Simulation summary

LiBaOH (#129) / MACE-MPA-0 (machine-learned potential) (remark: without LO-TO splitting) / ω<sub>max</sub>(Γ): 882 1/cm
HfZrCuZn (#99) / DFT-PBEsol / computed energy band gap: 0.00 eV
Fe<sub>2</sub>C (#140) / OFR2 / net magnetization: 1.30 μB per atom; vs expt.: Fe2C (ε): saturation moment per atom = 1.15 μB
ZrNbGa<sub>2</sub>Sb<sub>2</sub> (#99) / DFT-PBEsol / frequency of the lowest Γ-point optical mode (negative values denote imaginary frequencies): 82.16 1/cm
RaAuSeF (P4/nmm) / DFT-r2SCAN / frequency of the lowest Γ-point optical mode (negative values denote imaginary frequencies): -64.76 1/cm
ordered Ba<sub>0.5</sub>Sr<sub>0.5</sub>Ag<sub>2</sub> (#71) / PET-OMat-S (machine-learned potential) (remark: without LO-TO splitting) / ω<sub>max</sub>(Γ): 131 1/cm
Rb<sub>2</sub>SeBr<sub>4</sub> (#139), +1% biaxial strain in the (110) plane / GW (G0W0@PBE) / computed energy band gap: 3.83 eV
RuRh<sub>2</sub>Al<sub>3</sub> (#123) / r2SCAN+rVV10+SOC / V/N: 13.1 Å^3/atom
ordered Mg<sub>0.5</sub>Zn<sub>0.5</sub>O (#123) / PET-OMat-S (machine-learned potential) / direction-averaged lattice contribution to the thermal conductivity at 300 K: 11.64 W/m·K / in-plane (⊥ c) lattice thermal conductivity at 300 K: 12.29 W/m·K / c-axis κ<sub>lat</sub> at 300 K: 10.33 W/m·K / lattice thermal conductivity (κ<sub>xx</sub> + κ<sub>yy</sub> + κ<sub>zz</sub>)/3 at 300 K with one isotope per element: 11.88 W/m·K
GaAl<sub>2</sub>B<sub>2</sub>As<sub>5</sub> (#44) / PET-OMAD-S (machine-learned potential) (remark: without LO-TO splitting) / ω<sub>max</sub>(Γ): 611 1/cm
ZrTa<sub>2</sub>N (#129) / PET-OMAD-S (machine-learned potential) / E<sub>form</sub>: -0.96 eV per atom
HfNb2Ru3N6 (P312) / DFT (LDA) / E<sub>form</sub>: -0.71 eV per atom